First-principles data

[rev-vdW-DF2] reaction Ru(C2H5)Cp(CO)2* + O* → Ru(C2H5)Cp(CO)* + CO2* on Ru(0001) precovered with 7.5 O per nm², 1.59 nm² surface supercell (remark: the barrier may be far too high, as the path may not begin at the reactant's lowest pose; the barrier may be too low, as DFT didn't follow the whole path): ΔZPE‡ (forward) = -0.04 eV
[HSE06-D3(BJ)//r2SCAN+rVV10] H-covered Ge(110), neutral Bi atom on Ge's site, 1.36 nm² cell (remark: r2SCAN+rVV10 missed its lab check): E_seg (layer 6 → top layer), negative if favorable = -0.12 eV, ΔE_seg from layer 6 to layer 2, negative when the atom prefers layer 2 = -0.10 eV, E_seg (layer 6 → layer 3), negative if favorable = 0.01 eV, energy of the atom in the fourth layer relative to the sixth layer = -0.02 eV, energy of segregation from the sixth to the first atomic layer, with the H on the top-layer site released as ½ H₂ gas (negative if favourable) = -1.67 eV
[r2SCAN+rVV10 on rev-vdW-DF2 geometries] bare WC(0001), ending in W, ordered monolayer of the thiol C12H26S (R-SH → RS* + ½ H2, R = dodecyl), molecules packed at 5.47 per nm², 2 to a cell (remark: this kind of calculation missed its lab check; such changes were mostly too negative): work function change upon coating = -2.72 eV
[rev-vdW-DF2] solid Fe(C8H18N3)2(tmeda) (C8H18N3 has SMILES CC(C)(C)N=N[N-]C(C)(C)C), molecular crystal, space group C2/c, 2 formula units per primitive cell: average Fe–N bond length = 2.246 Å, shortest H···H contact between neighboring molecules = 2.09 Å, shortest non-bonded C...H distance between molecules = 2.89 Å, shortest C···C contact between neighboring molecules = 3.57 Å
[optB88-vdW//rev-vdW-DF2] H loss from SiH₄* to give SiH₃* and H* on the Si-terminated (111) facet of NiSi₂ already carrying 15.6 Ni adatoms per nm², 1.15 nm² surface supercell (remark: the same calculation in rev-vdW-DF2 missed its lab check on clean surfaces' barriers; it binds differently on the clean surface): transition-state destabilisation relative to the clean surface, both energies referenced to the gas (positive = less stable) = -1.88 eV
[PBEsol on HSE06 geometries] wurtzite AlN in P63mc, Ge on Al's site next to Ti on Al's site, charge -1, spin 1/2, about Cs symmetry, nucleus: Al with 4 N at 1.88 to 1.90 Å, 3.05 Å from the atom with the most spin, mean of 2 alike: e²qQ/h of ²⁷Al = 2.26 MHz, spin-up minus spin-down electron count in the atom's Voronoi cell = 0.012 electrons
[DD-r2SCAN] 4H-SiC in P63mc, As on Si's site next to Cl on C's site, on the hexagonal site of C and the hexagonal site of Si, net spin 0 μB at charge +2 and 1 μB at charge +1, in a metastable form at charge +2 (remark: depends on the cell's size; from an extrapolated curve; such barriers missed their lab check, and real ones can be far lower): height of the crossing point above the initial-state minimum in the configuration coordinate diagram, hole capture at q = +1 = 1.31 eV
[RPBE on rescaled r2SCAN geometries (VASP)] Ag in Fm-3m, cubic, Te_Ag at the (111) CTB, vs. its position in the bulk host (remark: not checked against measurements): E_site at d = 0.0 Å from the fault center (hexagonal layer) = -0.019 eV, site energy at 2.4 Å from the fault center (cubic stacking) = -0.017 eV
[DFT-HSE06] N on O's site with added H near the interface of amorphous SiO2 on amorphous InGaZnO4, 1.1 Å into the amorphous InGaZnO4 from interface 2 (remark: one site in one model; the passivant doesn't stay bonded at the defect; its depth differs with its charge; this method missed its lab check): a_iso (14N, atom with the most spin, q = +5) = 53.9 MHz
[HSE06 on r2SCAN+rVV10 geometries] rock salt Al0.75Sc0.25N with Hf on 2.08% of the cation sites and C on 2.08% of the anion sites, stress-free, one quasi-random Al35Sc12HfCN47 cell (remark: the same calculation in r2SCAN+rVV10 missed its lab check): energy relative to the wurtzite phase = 155.6 meV per formula unit
[G0W0@ωB97X-D3(BJ)//ωB97X-D3(BJ)] gaseous SeH(NEt2), name: (diethylamido)hydridoselenium (remark: not checked against measurements): ionisation energy of occupied level 14, counted from the highest, degenerate levels grouped = 20.3 eV, ionisation energy of occupied level 15, counted from the highest, degenerate levels grouped = 22.0 eV, ionisation energy of occupied level 16, counted from the highest, degenerate levels grouped = 23.3 eV, ionisation energy of occupied level 17, counted from the highest, degenerate levels grouped = 24.5 eV, ionisation energy of occupied level 18, counted from the highest, degenerate levels grouped = 28.2 eV
[HSE06 ΔSCF] SiO₂ on (11-20)-oriented SiC (4H polytype), C atom (bonded to 4 Si at 1.83 to 1.90 Å; 3.1 Å from the defect's centre; 2.2 Å into the 4H-SiC from the interface) at Si on C's site (charge 0; 3.7 Å into the 4H-SiC from the interface) in a stack (remark: atoms' shifts narrowly missed their lab check; one small model of the interface): ΔBE (C 1s, same atom, with defect minus without) = -0.03 eV
[ωB97M-V//r2SCAN+rVV10 with a CCSD(T) cluster correction] Ge(001)-2x1:Cl, reaction GeCl2(g) + Cl* → GeCl3* (insertion in a surface bond) at a surface Ge atom, surface cell area 2.56 nm² (remark: not checked against measurements): surface reaction barrier from the adsorbed reactant, E_act = 0.70 eV, transition-state energy relative to the separated reactants = 0.37 eV, reverse barrier height Eb,rev = 1.29 eV, overall kinetic barrier (largest cumulative energy climb between any state and a later one) = 0.70 eV
[DFT (LDA)] rutile-structured TiO₂ with Ti-site Ce substitution (1 in 16 f.u.), stress-free, space group Fmm2, the ideal rutile cell's axes a ≤ b, single domain at 0 K and fixed strain (remark: the same calculation in r2SCAN+rVV10 missed its lab check; the rutile cell can't hold a distortion that may lower it; a very soft mode makes the permittivity uncertain along one axis; functionals disagree over twofold along one direction; functionals disagree on how polar it is; the cell is polar, so this may be a frozen ferroelectric's response; its symmetry isn't settled; undoped rutile TiO2 comes out much too soft): lower bound on the mean static permittivity = 1100, lower bound on the static permittivity along a = 1000, lower bound on the static permittivity along b = 1000, static εr along c = 2830
[r2SCAN with half a core hole] amorphous oxide of In and Zn in the atomic ratio 1:5, O atom (neighbours Zn at 1.98 Å (which has 4 O), Zn at 1.99 Å (4 O), Zn at 2.00 Å (4 O), Zn at 2.06 Å (4 O)), no defects, quench #1, broadening = 1 eV, energy calibrated to expt. ZnO peak (remark: not checked against measurements; a learned potential made the glass): O K-edge σ_abs at peak 1 of 2 = 1.26 Mb, O K-edge XAS peak cross-section (peak 2 of 2) = 0.46 Mb
[RPBE on r2SCAN geometries] single interstitial K atom in a-W₆₄B₂₀N₁₆, optimized from starting points in the largest free-volume pockets, avg. over sites (remark: the same calculation in r2SCAN missed its lab check; a learned potential made the glass; single hops understate the barrier to diffusion): min Em (single hop) = 2.92 eV, E_sol(TS) of the lowest-barrier hop, ref. bulk K = 7.86 eV